Simulation summary

formula & symmetry & case & measured & functional & remark & result \\
\hline
Ti$_2$AlN MAX phase & - & - & - & GGA-PBE & - & ΔH$_f$ -1.17 eV per atom \\
ZrVGe & I4/mmm, tetragonal & - & - & r²SCAN & - & shear elastic modulus 84.5 GPa; Young's modulus 215 GPa \\
NpCoB$_4$ & Pbam, orthorhombic & temperature: 1600 & - & PET-OMat, by classical dynamics at 300 K & - & coefficient of linear thermal expansion (CLTE) at 300 K from MD simulations using a universal machine-learning potential 9.6 ppm/°C \\
TmCuAl & Cmcm, orthorhombic & - & TmCuAl (Fe2P type, P-62m): saturation moment per atom = 1.57 μB (printed per rare-earth atom) & r²SCAN & 4f moments left out & net magnetic moment μ 0.00 μ_B/atom \\
cubic Rb$_2$MnF$_6$ & - & - & - & r2SCAN+U+rVV10 & - & ΔH$_f$ -2.95 eV per atom \\
EuAl$_2$Sb$_2$O$_7$ & R32, rhombohedral & - & - & r²SCAN & - & ΔH$_f$ -2.51 eV per atom \\
CsTc3Te6 & P-1 & - & - & r2SCAN+rVV10 & - & net magnetic moment μ 0.00 μ_B/atom \\
YbCrB4 & Cmmm & - & - & r²SCAN & - & ΔH$_f$ -0.62 eV per atom \\
NaReO$_4$ & P3$_1$21, trigonal & - & - & r²SCAN & - & atomic volume 21.3 Å^3/atom \\
Ba3Fe2O7 & P3m1 & - & - & r2SCAN+U & - & maximum local magnetic moment 3.52 μB; volume magnetization μ$_{0M}$ 0.00 T; energetic preference for ferromagnetism over the lowest-lying alternative ordering -1 meV per magnetic atom \\
Fe$_2$IrTcO$_8$ & P2, monoclinic & - & - & r²SCAN & - & ΔH$_f$ -1.38 eV per atom \\
Sc$_2$MnCo$_5$B$_2$ & P4/mbm, tetragonal & - & - & r²SCAN & - & mass density 6.82 g/cm^3; decomposition energy (negative if stable) 11 meV atom⁻¹; atomisation energy per atom 5.14 eV per atom; total density of states (TDOS) at E$_F$ 0.32 per eV per atom \\
Mg3Au5 & Cmmm & - & - & r²SCAN & - & mass density 12.61 g/cm^3; decomposition energy (negative if stable) 11 meV atom⁻¹; atomisation energy per atom 3.28 eV per atom; total density of states (TDOS) at E$_F$ 0.27 per eV per atom \\
TlBiO$_2$Br$_2$ & Pmmn, orthorhombic & - & - & vdW-DF3-opt2 & - & atomic volume 22.2 Å^3/atom \\
NiFeO(PO$_4$) & C2/c, monoclinic & transition: Néel & - & r2SCAN linear response & - & Curie-Weiss temperature from linear response -361 K; spin-wave velocity v$_{sw}$ from linear-response theory 26.2 km/s \\
Cs$_2$RbAs$_7$ & P1, triclinic & - & - & HSE06 under pressure (with r2SCAN's cells and pressures) & - & HSE06 band gap volume deformation potential 1.15 eV; HSE06 volume deformation potential of the minimum direct band gap 1.15 eV \\
orthorhombic ErFeO$_3$ & - & - & density = 8.069 g/cm³ (single crystal, X-ray density, X-ray diffraction) & r2SCAN+U & - & mass density 8.14 g/cm^3; decomposition energy (negative if stable) -16 meV atom⁻¹ \\
RbNaTi2O5 & Cm & - & - & r2SCAN+rVV10 & - & atomic volume 15.3 Å^3/atom \\
Ti$_2$ReB$_6$ & P$\bar{6}$m2, hexagonal & - & - & GGA-PBE & - & mass density 6.95 g/cm^3; decomposition energy (negative if stable) 236 meV atom⁻¹; atomisation energy per atom 6.83 eV per atom; total density of states (TDOS) at E$_F$ 0.21 per eV per atom \\
Ni$_4$Sb & I4/m, tetragonal & - & - & r²SCAN & - & ΔH$_f$ -0.05 eV per atom \\
Sr$_3$AgFe$_2$O$_8$ & Pmm2, orthorhombic & - & - & r²SCAN & - & atomic volume 12.6 Å^3/atom \\
Bi2 Pd2 Pr1 & No. 129 & - & - & r²SCAN & - & mass density 10.38 g/cm^3; decomposition energy (negative if stable) 117 meV atom⁻¹; total density of states (TDOS) at E$_F$ 0.42 per eV per atom \\
Na2Pb2S3 & I213 & - & - & r2SCAN+rVV10 & - & net magnetic moment μ 0.00 μ_B/atom \\
CrB-type MnB & - & - & MnB (orthorhombic, Pnma): density = 6.45 g/cm³ (298 K) & r²SCAN & - & mass density 6.54 g/cm^3; atomisation energy per atom 5.17 eV per atom; total density of states (TDOS) at E$_F$ 0.31 per eV per atom \\